DFT results

trigonal Ti3W3Al2C4 (P-3m1, #164) by DFT (LDA) → density of states within about 0.4 eV of the Fermi energy 0.414 states/eV per atom
rhombohedral Li2AuAgCd4 (R3m, #160), neutral lithium antisite on the silver site (LiAg), 32-atom supercell by TPSS → density of states within about 0.4 eV of the Fermi energy 0.313 states/eV per atom
HfNbAlC (P-3m1) by DFT (r2SCAN) → density of states within about 0.4 eV of the Fermi energy 0.327 states/eV per atom
orthorhombic PtAgCu2 (Pmm2, #25), manganese replacing copper (MnCu) (next to 2 Ag, 6 Cu and 4 Pt), x_Mn = 25% by WC → density of states within about 0.4 eV of the Fermi energy 0.374 states/eV per atom, spin polarisation near the Fermi level -4.91 %, net spin magnetization integrated over the cell 4.29 μ_B, maximum site-projected spin moment 3.818 μ_B
orthorhombic TaMoC2 (Imm2, #44) by DFT (r2SCAN) → density of states within about 0.4 eV of the Fermi energy 0.507 states/eV per atom
FeS, gold replacing iron (AuFe) in a sheet, x_Au = 25% by DFT (PBE) → density of states within about 0.4 eV of the Fermi energy 0.835 states/eV per atom
Cu (Fm-3m), Mn substituting for Cu, 1 in 27 by optB88-vdW → density of states within about 0.4 eV of the Fermi energy 0.337 states/eV per atom, spin polarisation near the Fermi level -19.63 %, net spin magnetization integrated over the cell 3.352 μ_B, maximum site-projected spin moment 3.389 μ_B
PdNiSi2 (P21/m), neutral Si vacancy (8-fold site), 32-atom cell by DFT (r2SCAN) → density of states within about 0.4 eV of the Fermi energy 0.283 states/eV per atom
trigonal TiMoN2 (P-3m1, #164), neutral titanium-site vacancy (VTi), 36-atom supercell by DFT (PBEsol) → density of states within about 0.4 eV of the Fermi energy 0.447 states/eV per atom
orthorhombic Si3GeSn2 (Imm2, #44), neutral silicon interstitial (Si_i), 30-atom supercell by DFT (PBE) → density of states within about 0.4 eV of the Fermi energy 0.169 states/eV per atom
rhombohedral PtTe (R-3m, #166), bromine replacing tellurium (BrTe), 1 in every 14 substituted by DFT (LDA) → density of states within about 0.4 eV of the Fermi energy 0.448 states/eV per atom
trigonal TaMoS2Se2 (P3m1, #156), neutral molybdenum-site vacancy (VMo), 24-atom supercell by DFT (LDA) → density of states within about 0.4 eV of the Fermi energy 0.658 states/eV per atom
orthorhombic TaNb2Al9 (Immm, #71) by WC → density of states within about 0.4 eV of the Fermi energy 0.179 states/eV per atom
BiRuO3 (R3c), neutral Ru-on-Bi antisite, 30-atom cell by DFT (PBE) → density of states within about 0.4 eV of the Fermi energy 0.566 states/eV per atom
monoclinic Ti3NiSi4 (Pm, #6), neutral silicon-site vacancy (VSi) (next to 2 Ni, 2 Si and 5 Ti), 32-atom supercell by DFT (r2SCAN) (remark: doubtful: the average over energy may be far from the value at the Fermi level itself, and can even change the other way) → density of states within about 0.4 eV of the Fermi energy 0.515 states/eV per atom
trigonal Ga2NP (P3m1, #156) by r2SCAN+D3(BJ)-ATM → density of states within about 0.4 eV of the Fermi energy 0.054 states/eV per atom